1. NiVTe4 (space group P2_1/m, No. 11), -1.2% uniaxial strain along [010]: PBEsol longest Te–neighbour distance in the first coordination sphere 2.720 Å, mean strain normal to the load axis 0.465 %
2. BiSbSeTe2 (space group C2/m, No. 12), +3% biaxial strain in the (100) plane: PBE+D3(BJ) longest Te–neighbour distance in the first coordination sphere 3.104 Å, perpendicular strain ε⊥ along the (100) normal -3.295 %